Calculated properties

W2Cr3N5 (#187); PBEsol+DMFT; max. long-lived d moment (PM state): 1.729 μB; largest unscreened (instantaneous) d-shell local moment: 2.542 μB; quasiparticle mass renormalization: 2.056
TaV2Si6 (C222), -1.5% biaxial strain in the (001) plane; PBEsol+DMFT; max. long-lived d moment (PM state): 0.189 μB; largest unscreened (instantaneous) d-shell local moment: 1.833 μB; quasiparticle mass renormalization: 1.161